Calculated properties

amorphous WO₃ with 4.1 OH/nm² (model of the native oxide on W), reaction butanal → butanal* (bound by its C and its O), 1.46 nm² of surface per supercell by HSE06-D3(BJ)//r²SCAN+rVV10 (remark: not checked against measurements; one patch of a glass that a learned potential made) => final-state energy with products adsorbed, relative to reactants at infinite separation -0.61 eV